hydroxyl-covered monoclinic HfO2(-111) with OH densities of 2.3 nm⁻² (terminal) and 2.3 nm⁻² (bridging), C atom (in C9H21O3Ti; bonded to 3 H and C; one of 6 alike) of the adsorbed product of the step O-H* + Ti(OiPr)4 → O-Ti(OiPr)3* + iPrOH, adsorbed at a surface density of 0.76 × 10¹⁴ per cm² | r2SCAN on r2SCAN+rVV10 geometries (remark: the product may have lower forms) | Bader charge of C (ground state): 0.00 e | Bader charge of C (with the core hole, counting its charge): -1.11 e | adsorbate's gain of Bader electrons with the core hole (which overstates the charge transfer): 0.13 | range of the initial-state C 1s shifts over the like atoms (highest less lowest): 0.41 eV